compound; case; method; remark; result
bare C54-TiSi2(001); "reaction [C4H10O3P]H* + Hf(NMe2)4 → [C4H10O3P]Hf(NMe2)3* + HNMe2 (Hf(NMe2)4 = tetrakis(dimethylamido)hafnium) at a full inhibitor layer of butylphosphonic acid (bound by BuPO3H2 → PC4H10O3* + H*; 3.8 per nm²), 1.57 nm² cell"; rev-vdW-DF2//r2SCAN+rVV10; "not checked against measurements; other bonds change too; the slab has a lower form"; "reaction energy (from the separated reactants to the adsorbed products) -0.94 eV; reaction energy (from the separated reactants to the separated products) -0.13 eV"
Pt(111) with 3.7 F per nm² on its terrace; etch step *PtF3 + *F → PtF4(g) (the Pt is an adatom, and takes F from the terrace), 1.07 nm² cell; rev-vdW-DF2//r2SCAN+rVV10; "not checked against measurements; its electronic state is in doubt; the open-shell product is less sure"; "reaction energy (to the separated products) 2.10 eV; desorption energy of the gaseous product 2.07 eV; desorption energy of the gaseous product (from its lowest adsorbed form found) 2.31 eV"
amorphous Al2O3 with 7.2 OH per nm²; "reaction [C6H6N]* + MoOCl4 → Cl* + [C6H6N]MoOCl3 at a full inhibitor layer of aniline (bound by aniline + OH* → C6H6N* + H2O; 4.5 per nm²), less one molecule per cell,, 1.11 nm² cell"; rev-vdW-DF2//r2SCAN+rVV10; "not checked against measurements; one patch of a glass that a learned potential made; the slab has a lower form"; reaction energy (from the separated reactants to the separated products) -0.41 eV
clean (110) surface of tungsten; reaction ZrCl4 → ZrCl3* + Cl*, slab cell with a surface area of 1.13 nm²; optB88-vdW//r2SCAN+rVV10; not checked against measurements; reaction energy (from the separated reactants to the adsorbed products) -2.83 eV
amorphous silicon nitride with 20 at.% incorporated H (SiN:H, simulated as Si₄₄N₆₂H₂₆); reaction Si-H + H2S → Si-SH + H2 of one molecule with one Si-H bond, avg. over 3 typical bond sites; r2SCAN on r2SCAN+rVV10 geometries; "the same calculation in r2SCAN+rVV10 missed its lab check on reaction energies; the glass is a bond-switching model"; reaction energy (from the free gas and the empty glass, with the by-product removed to the gas, negative if favourable) 0.24 eV
MgSiO₃ with an amorphous structure; reaction Mg-O + HF → Mg-F + H-O of one molecule with one Mg-O bond, at one 3.05 Å bond picked as typical, with the attacked Mg bonded to 5 O, and the leaving O to 2 Si at angles of 77° and 149° to the bond; rev-vdW-DF2 on r2SCAN+rVV10 geometries; "the same calculation in r2SCAN+rVV10 missed its lab check on reaction energies; a learned potential made the glass; other bonds change too; the search is unsure in glasses with a metal; the attacked bond doesn't fully break; counted from a lower form of the glass"; reaction energy (from the free gas and the empty glass, negative if favourable) 0.21 eV
elementary step CH₃CH(CH₃)NCHCNC(CH₂)CH₃* + * → CH₃CH(CH₃)NCHCNC(CH₂)CH₂* + H* on Ni(111); -; rev-vdW-DF2; not checked against measurements; reaction energy (each species adsorbed separately) -0.13 eV
surface reaction Mo(NH₂)Br₄(ads) → Mo(NH)Br₄(ads) + H(ads) on the Mo/N-terminated (001) plane of β-Mo₂N; -; optB88-vdW//rev-vdW-DF2; this method puts whole depositions too far uphill; reaction energy (each species adsorbed separately) 0.06 eV
fluorosilicate glass (SiOF) with 7% F (modelled as Si36F8O68); reaction Si-F + H2 → Si-H + HF of one molecule with one Si-F bond, at one 1.59 Å bond picked for a low transition state, with the attacked Si bonded to F at 1.59, O at 1.60, O at 1.60 and O at 1.62 Å, and the leaving F to 1 Si; rev-vdW-DF2 on r2SCAN+rVV10 geometries; "the same calculation in r2SCAN+rVV10 missed its lab check on reaction energies; the glass is a bond-switching model"; reaction energy (from the free gas and the empty glass, with the by-product removed to the gas, negative if favourable) 1.34 eV
the reaction SiBr3CH3* → SiBr2CH3* + Br* on Si-terminated tetragonal WSi2(112); -; r2SCAN+rVV10//rev-vdW-DF2; not checked against measurements; reaction energy (each species adsorbed separately) -1.64 eV
N₂H₄* → NH₂NH* + H* on Ru(0001) precovered with 11.8 O/nm²; lateral cell area: 1.02 nm²; r2SCAN+rVV10//rev-vdW-DF2; not checked against measurements; reaction energy (each species adsorbed separately) -0.06 eV
the reaction Rh(acac)(CO)2* → Rh(CH3C(O)CC(CH3)O)(CO)2* + H* on Al/Rh-terminated RhAl(110); acac: acetylacetonate; rev-vdW-DF2; this method puts whole depositions too far uphill; reaction energy (each species adsorbed separately) -0.35 eV
hydroxylated bixbyite In₂O₃(111) surface with a bridging OH density of 3.4 nm⁻²; "reaction O-H* + O-InMe2* → (O)2InMe* + CH4 (later ligand exchange; following O-H* + InMe3 → O-InMe2* + CH4; the grafted In is bonded to one O and one OH of the surface), lateral cell area of 1.78 nm²"; rev-vdW-DF2//r2SCAN+rVV10; not checked against measurements; "reaction energy (to the separated products) 0.70 eV; reaction energy (to the separated products, at the best site found) 0.42 eV; reaction energy (to the adsorbed products, before desorption) 0.54 eV; desorption energy of the gaseous product 0.15 eV"
a-SiO₂ with a surface OH coverage of 4.1 per nm²; reaction O-H* + RuCp2 → O-Ru(C5H5)* + CpH (RuCp2 = bis(cyclopentadienyl)ruthenium), slab cell with a surface area of 1.45 nm²; r2SCAN+rVV10; "not checked against measurements; includes a surface proton's move; one patch of a glass that a learned potential made; the reference surface relaxed to a lower form; the slab has a lower form"; "reaction energy (from the separated reactants to the adsorbed products) 0.50 eV; reaction energy (from the separated reactants to the separated products) 1.61 eV; desorption energy of the gaseous product 1.11 eV"
the reaction CH2CCH* → CH2CC* + H* on Mo(111); -; optB88-vdW//rev-vdW-DF2; not checked against measurements; reaction energy (each species adsorbed separately) -0.36 eV
*SiHCl → *SiH + *Cl on NiSi₂(111) (Si-terminated); -; RPBE//rev-vdW-DF2; not checked against measurements; reaction energy (each species adsorbed separately) -0.20 eV
the reaction C2H4* → CH2CH* + H* on Co(0001); -; optB88-vdW//rev-vdW-DF2; not checked against measurements; reaction energy (each species adsorbed separately) 0.08 eV
clean (111) surface of copper; "reaction CoCp2 → Co(C5H5)* + C5H5* (CoCp2 = bis(cyclopentadienyl)cobalt) at a full inhibitor layer of acetylacetone (enol) (bound by Hacac → C5H7O2* + ½ H2; 2.7 per nm²), slab cell with a surface area of 1.48 nm²"; rev-vdW-DF2//r2SCAN+rVV10; "not checked against measurements; the inhibitors move aside, over an unknown barrier"; reaction energy (from the separated reactants to the adsorbed products) -0.13 eV
Si(111) capped by a monolayer of H, one on each topmost Si; "etch step (*Si)2SiH2 + H(g) → (*Si)SiH3 + *Si• (H• breaking the Si-Si back bond; once the site has reacted with 1 H2), A = 1.15 nm² per surface cell"; RPBE//r2SCAN+rVV10; not checked against measurements; reaction energy (from the separated reactants to the product) -1.16 eV
reaction Hf(Cp)* → Hf(cyclo[CCHCHCHCH])* + H* on Si-terminated HfSi(210) (axes b < c < a); -; RPBE//rev-vdW-DF2; this method puts whole depositions too far uphill; reaction energy (each species adsorbed separately) 0.77 eV
the reaction Ir(hfac)(CO)2* → Ir(CO)2* + hfac* on Ir(111); hfac: hexafluoroacetylacetonate; rev-vdW-DF2; this method puts whole depositions too far uphill; reaction energy (each species adsorbed separately) 0.14 eV
Nb(CH₃)₃Cl* → Nb(CH₃)₂Cl* + CH₃* on Si-terminated NbSi₂(101̄2); -; r2SCAN+rVV10//rev-vdW-DF2; "this method puts whole depositions too far uphill; the surface itself rearranges"; reaction energy (each species adsorbed separately) -1.54 eV
amorphous Si₃N₄ film surface with NH₂ and NH site densities of 4.3 and 4.3 nm⁻², respectively; "reaction [CH3O3S]* + Hf(NMe2)4 → NMe2* + [CH3O3S]Hf(NMe2)3 (Hf(NMe2)4 = tetrakis(dimethylamido)hafnium) at a full inhibitor layer of methanesulfonic acid (bound by MeSO3H + NH2* → CH3SO3* + NH3; 3.4 per nm²), less one molecule per cell,, slab cell with a surface area of 1.16 nm²"; rev-vdW-DF2//r2SCAN+rVV10; "not checked against measurements; its edge-sharing tetrahedra may be unusually reactive; one patch of a glass that a learned potential made; the separated products may be too high; the slab has a lower form"; reaction energy (from the separated reactants to the separated products) -0.57 eV
the reaction AlH2(acac)* → AlH(acac)* + H* on Al/Co-terminated CoAl(110); acac: acetylacetonate; r2SCAN+rVV10//rev-vdW-DF2; "this method puts whole depositions too far uphill; the slab's lower magnetic state isn't used"; reaction energy (each species adsorbed separately) -0.06 eV
surface reaction AlBrCl* → AlCl* + Br* on the Al-terminated γ-TiAl(110) surface; -; optB88-vdW//rev-vdW-DF2; this method puts whole depositions too far uphill; reaction energy (each species adsorbed separately) 0.20 eV
a-HfO₂ with a surface OH coverage of 6.7 per nm²; "reaction O-[C3H9Si]* + Hf(MeCp)2Me(OMe) → O-Hf(MeCp)2(OMe)* + [C3H9Si]Me (Hf(MeCp)2Me(OMe) = methoxo(methyl)bis(methylcyclopentadienyl)hafnium) at a full inhibitor layer of (dimethylamino)trimethylsilane (bound by SiMe3(NMe2) + H* → SiC3H9* + C2H7N; 2.5 per nm²), slab cell with a surface area of 1.19 nm²"; HSE06-D3(BJ)//r2SCAN+rVV10; "not checked against measurements; one patch of a glass that a learned potential made"; "reaction energy (from the separated reactants to the adsorbed products) -0.53 eV; reaction energy (from the separated reactants to the separated products) -0.48 eV"
the reaction Ru(tmm)(CO)2* → Ru(tmm)(CO)* + CO* on Al-terminated RuAl(100); tmm: trimethylenemethane; RPBE//rev-vdW-DF2; "this method puts whole depositions too far uphill; a bond is so stretched that an adsorbate may be little more than its pieces"; reaction energy (each species adsorbed separately) 0.96 eV
O* + NH₂* → OH* + NH* on Si-terminated tetragonal MoSi₂(112); -; RPBE//rev-vdW-DF2; not checked against measurements; reaction energy (each species adsorbed separately) -0.04 eV
CCHCH₂CCCHCHC* → CCH₂CHC* + CCHCHC* on Rh(211); -; r2SCAN+rVV10//rev-vdW-DF2; "not checked against measurements; the slab's lower magnetic state isn't used"; reaction energy (each species adsorbed separately) -0.24 eV
organosilicate glass (SiCOH) in porous form (methyl:Si = 2:3, cell formula Si₂₇C₁₈O₄₅H₅₄); reaction Si-CH3 + HCl → Si-Cl + CH4 of one molecule with one Si-CH3 bond, at one 1.84 Å bond picked for a low transition state, with the attacked Si bonded to O at 1.62, O at 1.62, O at 1.63 and C at 1.84 Å, and the leaving C to 3 H and 1 Si at angles of 111°, 111° and 112° to the bond; rev-vdW-DF2 on r2SCAN+rVV10 geometries; "the same calculation in r2SCAN+rVV10 missed its lab check on reaction energies; the glass is a bond-switching model"; reaction energy (from the free gas and the empty glass, with the by-product removed to the gas, negative if favourable) -0.97 eV
CH₂NH* → CH₂* + NH* on Al-terminated Al₃Ta(110); -; RPBE//rev-vdW-DF2; not checked against measurements; reaction energy (each species adsorbed separately) -0.92 eV
amorphous MoO₃ slab with a surface OH density of 4.1 per nm², modeling the native oxide on molybdenum; reaction O-H* + Hf(MeCp)2Me(OMe) → O-Hf(MeCp)2(OMe)* + CH4 (Hf(MeCp)2Me(OMe) = methoxo(methyl)bis(methylcyclopentadienyl)hafnium), slab cell with a surface area of 1.46 nm²; rev-vdW-DF2//r2SCAN+rVV10; "not checked against measurements; one patch of a glass that a learned potential made"; "reaction energy (from the separated reactants to the separated products) -2.26 eV; reaction energy (from the separated reactants to the separated products, with the surface annealed) -2.36 eV"